DFT (PBE) predicts that Ti$_{6}$ZnSn (P$\bar{6}$m2, no. 187) ((11$\bar{2}$0) in-plane biaxial strain of +1%) has an E(ε) − E(0) of 2.066 meV per atom and a mean in-plane stress σ$_{∥}$ (positive = tensile) of 1.969 GPa.

HSE06@PBE gives SnGeSi2O8 (Cmm2) a calculated band gap of 4.5 eV.

r2SCAN+D3(BJ) predicts that AlBP$_{2}$ (P$\bar{6}$m2, no. 187) (remark: doubtful: it relaxed to a cell whose proportions differ from the given one's by over 8%) has an atomic volume of 21 Å3/atom.

SevenNet-l3i5 (machine-learned potential) predicts that KTaO2S (P4/mmm) (at 10 GPa) has an atomic volume of 15 Å3/atom.

DFT (PBE) predicts that Co$_{3}$Ni$_{2}$Si$_{10}$ (C2/m, no. 12) ([010], [001] shear strain component = +0.75%) has a DOS near E$_{F}$ (about ±0.4 eV) of 0.207 states/eV per atom.

DFT (PBEsol) predicts that Pd$_{3}$In$_{5}$Al (P3m1, no. 156) has a ρ of 8.231 g/cc, a mean nearest-neighbour (NN) spacing of 2.688 Å and a mean bond length between the Pd site and its 8 nearest neighbours of 2.720 Å.

DFT (LDA) gives Ru$_{2}$Co$_{2}$Ni (R3m, no. 160) (at the lattice parameters of Fe$_{2}$Co$_{2}$Ni) a magnetic moment per atom of 0.5 μ_B/atom.

DFT (PBEsol) gives CsCdBr3 (P63/mmc) (+3.6% shear strain between [11-20] and [1-100]) a mean nearest-neighbour (NN) spacing of 2.963 Å, a shortest Br–neighbor distance in the first coordination shell of 2.760 Å and a first-shell Br bond distance (max.) of 2.779 Å.